Relaxed structures from a DFT study of these cases:
- a 2-atom W cluster on bare monoclinic WO3(001)
- a single W adatom on bare monoclinic WO3(001)
- a 3-atom W cluster on bare monoclinic WO3(001)
- a 4-atom W cluster on bare monoclinic WO3(001)
- a 5-atom W cluster on bare monoclinic WO3(001)
- a 6-atom W cluster on bare monoclinic WO3(001)

They can include metastable forms and reference structures, such as a clean host or a free molecule. Learned potentials proposed many of the starting structures, and made any amorphous part.

A slab (O96W38, net moment 0.8 μB), relaxed in rev-vdW-DF2 with the first 64 atoms held:
134
Lattice="10.4162 0 0 -0.0416 10.4161 0 0 0 34.3" pbc="T T F"
O 4.424 1.112 2
O 9.318 1.441 2.007
O 9.612 6.32 2
O 4.089 6.649 2.007
W 4.149 1.048 3.661
W 9.276 1.123 3.662
O 8.126 4.812 3.746
O 2.88 4.854 3.699
W 4.048 6.331 3.662
W 9.336 6.256 3.661
O 2.897 10.02 3.746
O 8.067 10.062 3.699
O 2.665 2.281 3.782
O 5.56 5.126 3.781
O 7.852 7.489 3.782
O 0.332 10.335 3.781
O 7.857 2.3 4.171
O 0.109 2.528 4.24
O 5.28 2.56 4.194
O 0.368 5.108 4.168
O 2.628 7.508 4.171
O 5.297 7.736 4.24
O 0.051 7.768 4.194
O 5.555 10.316 4.168
W 1.564 3.659 4.407
W 6.673 3.763 4.408
W 6.751 8.867 4.407
W 1.444 8.971 4.408
O 9.296 0.739 5.964
O 3.805 1.02 5.976
O 4.067 5.947 5.964
O 8.992 6.228 5.976
O 1.916 3.687 6.095
O 6.723 4.072 6.104
O 7.103 8.895 6.095
O 1.494 9.28 6.104
W 4.214 0.994 7.665
W 9.344 1.102 7.664
O 0.459 2.131 7.727
O 5.624 2.179 7.666
O 8.207 2.538 7.728
O 0.05 4.708 7.725
W 9.402 6.202 7.665
W 4.115 6.31 7.664
O 5.646 7.339 7.727
O 0.395 7.387 7.666
O 2.978 7.746 7.728
O 5.237 9.916 7.725
O 3.039 2.491 8.233
O 5.211 4.751 8.222
O 2.626 5.152 8.223
O 8.226 7.699 8.233
O -0.018 9.959 8.222
O 7.813 10.36 8.223
W 1.601 3.622 8.293
W 6.707 3.694 8.293
O 7.883 5.107 8.284
W 6.788 8.83 8.293
W 1.478 8.902 8.293
O 2.654 10.315 8.284
O 4.554 1.029 9.857
O 9.432 1.367 9.868
O 9.741 6.237 9.857
O 4.203 6.575 9.868
O 6.729 3.281 10.022
O 1.225 3.592 10.04
O 1.509 8.498 10.033
O 6.398 8.786 10.034
O 8.268 9.881 11.546
W 4.212 0.998 11.564
W 9.427 0.977 11.574
O 3.097 4.689 11.602
W 4.219 6.194 11.566
W 9.394 6.198 11.563
O 2.688 2.081 11.65
O 8.344 4.643 11.656
O 5.742 5.116 11.681
O 7.874 7.285 11.668
O 3.11 9.851 11.689
O 0.511 10.307 11.731
O 7.911 2.058 12.1
O 5.266 2.513 12.132
W 1.588 3.603 12.124
W 6.818 3.575 12.147
O 0.508 5.123 12.128
O 2.685 7.258 12.119
O 0.041 7.716 12.13
W 6.775 8.817 12.125
O 5.699 10.339 12.113
O 0.109 2.463 12.216
O 5.282 7.681 12.203
W 1.591 8.771 12.155
O 9.291 0.513 13.685
O 3.852 0.901 13.736
O 9.032 6.103 13.745
O 4.217 5.777 13.8
O 2.003 3.614 13.91
O 6.861 3.898 13.926
O 7.117 8.82 13.921
O 1.652 8.999 13.984
W 4.226 0.931 15.42
W 9.63 0.881 15.366
O 0.698 1.941 15.354
W 9.411 6.125 15.428
O 5.768 2.042 15.509
W 4.332 6.029 15.502
O 0.177 4.628 15.63
O 0.562 7.178 15.627
O 8.493 2.443 15.66
O 5.794 7.215 15.685
O 5.329 9.877 15.754
W 1.707 3.551 15.933
O 7.948 0.005 16.042
W 6.902 3.494 16.006
O 3.238 7.543 15.958
O 8.444 7.652 15.996
W 1.755 8.632 16.002
W 6.858 8.743 15.96
O 3.241 2.388 16.078
O 2.814 5.022 16.144
O 0.074 9.832 16.132
O 2.796 10.214 16.082
O 5.396 4.663 16.189
O 8.068 5.03 16.176
W 8.166 1.432 17.698
O 1.24 3.201 17.692
O 6.905 3.053 17.807
O 1.421 8.624 17.811
O 6.787 8.771 17.816
W -0.036 9.927 18.331
W 10.405 2 18.627
W 8.006 9.679 19.067
W 8.094 1.331 20.263
W 10.259 0.49 20.595
